First-principles data

Within rev-vdW-DF2//r2SCAN+rVV10, the reaction SiMe2(C2H4CF3)(NMe2) → C7H15F3NSi* + H* (by C-H scission, with the H going to the surface's N; SiMe2(C2H4CF3)(NMe2) = (dimethylamino)dimethyl(3,3,3-trifluoropropyl)silane) on clean (100)-oriented TiN surface (1.16 nm² cell) (remark: r2SCAN+rVV10 missed its lab check on barriers; crowded by its periodic images) is found to have an activation barrier from the adsorbed state of 1.10 eV and a transition-state energy relative to the separated reactants of 0.00 eV.
Within optB88-vdW//r2SCAN+rVV10, the reaction Si-H* + HfCp(NMe2)3 → Si-Hf(C5H5)(NMe2)2* + HNMe2 (HfCp(NMe2)3 = (cyclopentadienyl)tris(dimethylamido)hafnium) on β-Si3N4(0001) with a mixed termination of Si-H at 6.0 nm⁻² and NH at 6.0 nm⁻² (1.50 nm² cell) (remark: r2SCAN+rVV10 missed its lab check on barriers; a lower path may exist) is found to have an activation barrier from the adsorbed state of 1.90 eV and a transition-state energy relative to the separated reactants of 0.97 eV.
Within rev-vdW-DF2//r2SCAN+rVV10, the reaction Si-H* + MoCl5 → Si-MoCl4* + HCl on Si(100)-(2×1), with one OH and one H on each dimer, and every OH on the same side of the row (1.18 nm² cell) (remark: r2SCAN+rVV10 missed its lab check on barriers; a lower path may exist; a lower, reacted state exists; includes a surface proton's move) is found to have an activation barrier from the adsorbed state of 1.47 eV.
Within HSE06-D3(BJ)//r2SCAN+rVV10, the reaction Mo(CO)2(NO)* + H2 → MoH(CO)2(NO)* + H* (with that H on an atom that held the fragment) on methylated amorphous SiO2 (a model of SiOCH), with 2.8 Si-CH3 and 1.4 OH per nm², carrying the product of O-H* + Mo(MeCp)(CO)2(NO) → O-Mo(CO)2(NO)* + MeCpH (1.45 nm² cell) (remark: not checked against measurements; one patch of a glass that a learned potential made; the slab may have a lower form) is found to have an activation barrier from the adsorbed state of 0.87 eV, a transition-state energy relative to the separated reactants of 0.83 eV and a reaction energy to the adsorbed products, relative to the separated reactants of 0.63 eV.